## Al<sub>5</sub>P<sub>2</sub>AsBi<sub>2</sub> (#119)
GGA-PBEsol results
E<sub>f</sub>: -0.20 eV atom⁻¹

## CuZnPtHf (#119)
r²SCAN results
average DOS within approximately ±0.2 eV of the Fermi level: 0.430 states/eV per atom
mean magnitude of the group velocity on the Fermi surface: 4.912 10⁵ m/s
direction-averaged ω<sub>p</sub>: 4.385 eV
unscreened plasma energy in the basal plane: 5.013 eV
intraband plasma energy for polarisation parallel to the c axis: 2.722 eV
direction-averaged ρλ: 13.83 10⁻¹⁶ Ω m²